Calculations on Cu₃Co₅ (R3̄m, #166) with SevenNet-0 (machine-learned potential) yield a lowest optical phonon at the zone centre (negative if imaginary) of 99.01 cm⁻¹. With MACE-MPA-0 (machine-learned potential), we obtain for MgCu₂Sr₂O₂Se₂ (I4/mmm, #139) a lowest optical phonon at the zone centre (negative if imaginary) of 22.61 cm⁻¹. With PBEsol, we obtain for V6SnSb (Pm-3) a lowest optical phonon at the zone centre (negative if imaginary) of 103.8 cm⁻¹. With PET-OMat-S (machine-learned potential), we obtain for Ga₅FeOs₄ (P4/mmm, #123) a lowest optical phonon at the zone centre (negative if imaginary) of 46.75 cm⁻¹.